Compound  Space group  System  Functional  Formation energy [eV]
Bi7Ta3O18  P1  neutral vacant O site, oxygen chemical potential at its upper limit  r²SCAN  3.12
W4Al3B4  Immm  neutral vacant Al site, aluminum chemical potential at its upper limit  r²SCAN  1.09
Th3Ni3Sb4  I-43d  neutral vacant Ni site, nickel chemical potential at its upper limit  r²SCAN  0.72
Gd2Pd2O7  Fd-3m  neutral vacant O site, oxygen chemical potential at its upper limit  r²SCAN  2.41
NiPd11Zn4  P-42m  neutral vacant Zn site, zinc chemical potential at its upper limit  r²SCAN  2.45
La2Y3TaWO12  C2  neutral vacant W site, tungsten chemical potential at its upper limit  r²SCAN  1.72
GaAl2Se3  P-3c1  neutral vacant Se site, selenium chemical potential at its upper limit  r2SCAN+D4  3.54
CsPdSe  P21/c  neutral vacant Se site, selenium chemical potential at its upper limit  r²SCAN  3.45
WMo2Ni3Pd3  Pbcm  neutral vacant Ni site, nickel chemical potential at its upper limit  r²SCAN  2.04
Cs4Cd6S9  P1  neutral vacant Cd site, cadmium chemical potential at its upper limit  r²SCAN  1.94
Sr2Cd2As2S  R-3m  neutral S vacancy, S-rich  r2SCAN+rVV10  5.25
Cs9K3Mn2W4O24  P-3m1  neutral vacant O site, oxygen chemical potential at its upper limit  r2SCAN+U  1.64
RaSr2Ge2Si2Se  I4cm  neutral Se vacancy, Se-rich  r2SCAN+rVV10  4.50
CoIr2  Immm  neutral vacant Ir site, iridium chemical potential at its upper limit  r²SCAN  1.85
(As2H4)(H2S)6(As4S4)4  P-1  neutral vacant As site, arsenic chemical potential at its upper limit  r2SCAN+rVV10  0.79
Li5CoN3  Imm2  neutral N vacancy, N-rich  r²SCAN  0.60